DFT results

When a Ca substitutional on Sn in rutile O2Sn (in the q = -2 charge state) is calculated with r2SCAN meta-GGA, the 6-atom average of the O net atomic charge (Bader) at 2.2 Å from the defect center is -1.30 e, the 2-atom average of the Sn net atomic charge (Bader) at 3.2 Å from the defect center is 2.58 e, the 4-atom average of the O net atomic charge (Bader) at 3.6 Å from the defect center is -1.30 e and the 3-atom average of the Sn net atomic charge (Bader) at 3.7 Å from the defect center is 2.57 e.

We ran r2SCAN on r2SCAN+rVV10 geometries on a surface O atom (bonded to H and Si, and to Al of the adsorbate; 0.2 Å above the adsorbate-free surface's top heavy atom) beside the adsorbed product of the step O-SiMe3* + Al2Me6 → O-Al2Me5* + SiMe4 (earlier: SiMe3(NMe2) binds at O-H and loses NMe2 as HNMe2) on α-cristobalite SiO2 (101) with silanol number αOH = 4.9 nm⁻² (single silanols) (adsorbed at a surface density of 0.61 × 10¹⁴ per cm²) (remark: the product may have lower forms) and found that its Bader charge on O in the ground state is -1.55 e and its Bader charge of O with the core hole (hole charge included) is -0.95 e.

We ran r2SCAN on r2SCAN+rVV10 geometries on a surface O atom (bonded to 2 Al; 2.2 Å below the adsorbate-free surface's top heavy atom) beside reacted CF2 (turned into CH2F2O (with H2O from the slab, with no bond to the surface)) on Al2O3 (amorphous, 7.2 surface OH per nm²) (adsorbed at a surface density of 0.90 × 10¹⁴ per cm²) (remark: one small patch, and a learned potential made the glass; the surface is metastable, as it has a lower form; other products may be lower) and found that its Bader charge on O in the ground state is -1.62 e and its Bader charge of O with the core hole (hole charge included) is -0.90 e.

When a surface O atom (bonded to Si, and to Mo of the adsorbate; level with the adsorbate-free surface's top heavy atom) beside the adsorbed product of the step O-H* + MoO2Cl2 → O-MoO2Cl* + HCl on Si0.5Ge0.5(100), with OH on each dimer's Si and H on its Ge, on alternate sides of the row (coverage 0.82 per nm²) is calculated with r2SCAN on r2SCAN+rVV10 geometries (remark: one random arrangement of the alloy; the product may have lower forms), the Bader charge on O in the ground state is -1.30 e.

When an O atom (in C4MoO4; bonded to C and Mo) of reacted Mo(CO)6 (split into C4MoO4 (on Rh) and 2 × CO (on Rh)) on pristine rhodium (111) substrate (adsorbed at a surface density of 1.01 × 10¹⁴ per cm²) is calculated with r2SCAN on r2SCAN+rVV10 geometries (remark: other products may be lower), the Bader charge on O in the ground state is -1.15 e, the Bader charge of O with the core hole (hole charge included) is -0.75 e and the Bader electrons gained by the adsorbate upon core-hole creation (overestimates the charge transfer) is 0.98.

We ran r2SCAN meta-GGA on an O atom (bonded to 2 Ti at 2.12 to 2.32 Å and 2 Zr at 2.13 to 2.17 Å; 2.9 Å from the defect's centre; 1.6 Å into the orthorhombic Hf0.5Zr0.5O2 from the electrode's outer plane that the polarization points towards) at Al on Ti's site (in the electrode's outer plane that the polarization points towards) in a stack of orthorhombic Hf0.5Zr0.5O2 between TiN(111) electrodes (remark: one small model of the interface; includes a wider rearrangement of the stack; atoms move off their sites; the stack's own moments are left out) and found that its Bader charge on O in the ground state is -1.40 e and its occupancy gain of the atom carrying the core hole (states within about ±1 eV of EF) is -0.01.

We ran r2SCAN meta-GGA on a F substitutional on O in α-OSn in No. 129 (charge +1, atom: O with 4 Sn at 2.15 to 2.26 Å, 3.9 Å from the defect) and found that its ground-state Bader charge of O is -1.31 e and its shift in the QTAIM atomic charge of O from its value in the defect-free crystal is 0.01 e.

We ran r2SCAN on r2SCAN+rVV10 geometries on a surface O atom (bonded to H and 2 Ru; donating an H bond to O; 0.5 Å above the adsorbate-free surface's top heavy atom) beside reacted MeSO3H (split into CH3O3S (on Ru) and H (on O)) on Ru(0001)-(2×2) with 0.25 ML of O in hcp sites (adsorbed at a surface density of 0.99 × 10¹⁴ per cm²) (remark: other products may be lower) and found that its Bader charge on O in the ground state is -1.13 e and its Bader charge of O with the core hole (hole charge included) is -0.78 e.

We ran r2SCAN on r2SCAN+rVV10 geometries on an O atom (in C5MoO5; bonded to C; 3.6 Å above the adsorbate-free surface's top heavy atom; one of 2 alike) of reacted Mo(CO)6 (split into C5MoO5 (on Mo and O) and CO (on Mo)) on Mo(110)-(2×1)-O (θ = 1/2, 3-fold hollow sites) (adsorbed at a surface density of 0.89 × 10¹⁴ per cm²) (remark: other products may be lower) and found that its Bader charge on O in the ground state is -1.11 e, its Bader charge of O with the core hole (hole charge included) is -0.72 e, its Bader electrons gained by the adsorbate upon core-hole creation (overestimates the charge transfer) is 0.89 and its difference between the highest and lowest initial-state O 1s shifts of like atoms is 0.17 eV.

We ran r2SCAN meta-GGA on a F substitutional on O neighboring a vacant Hf site in HfO4Zr in No. 7 (polar orthorhombic phase, alternating Hf/Zr (001) layers, charge state -3, O site coordinated by 2 Hf (2.04–2.13 Å) and 1 Zr (2.17 Å)) and found that its Bader partial charge q on one oxygen atom lying 3.7 Å from the defect center is -1.35 e and its Bader partial charge q on one zirconium atom lying 4.1 Å from the defect center is 2.64 e.

When a Cl substitutional on O in monoclinic O2Zr in No. 14 (+1 charge state, on the oxygen site with 3 zirconium neighbors between 2.05 and 2.16 Å) is calculated with r2SCAN meta-GGA, the O Bader charge averaged over 3 atoms of the type with the lower signed value among 2 types 3.0 Å from the defect center is -1.35 e, the Bader charge on a single O atom at 3.0 Å from the defect centre, the higher of 2 distinct values there is -1.30 e, the Bader partial charge q on one zirconium atom lying 3.1 Å from the defect center is 2.66 e, the Bader partial charge q on one zirconium atom lying 3.3 Å from the defect center is 2.67 e, the Bader partial charge q on one oxygen atom lying 3.3 Å from the defect center is -1.30 e and the Bader partial charge q on one zirconium atom lying 3.5 Å from the defect center is 2.66 e.

When an O atom (bonded to C, and to Si of the surface) of intact adsorbed COS on clean CoSi2(111) surface with Si–Co–Si trilayer termination (adsorbed at a surface density of 0.91 × 10¹⁴ per cm²) is calculated with r2SCAN on r2SCAN+rVV10 geometries (remark: at best metastable, as a reacted form is lower), the Bader charge on O in the ground state is -1.32 e, the Bader charge of O with the core hole (hole charge included) is -0.83 e and the Bader electrons gained by the adsorbate upon core-hole creation (overestimates the charge transfer) is 0.70.